Simulation summary

compound  space group  system  theory  result
Ba2Ir2SiSn  P4mm, #99  Ge_Sn defect, 1 in every 4 substituted  DFT-PBEsol  cell length a 4.225 Å; cell parameter along the c axis 9.130 Å; average distance from the impurity site to the 4 nearest atoms 2.478 Å; per-atom volume change ΔV/V_0 2.565 %
AsHf2NiP  P63/mmc, #194  -  DFT-r2SCAN  cell length a 3.766 Å; cell parameter along the c axis 13.22 Å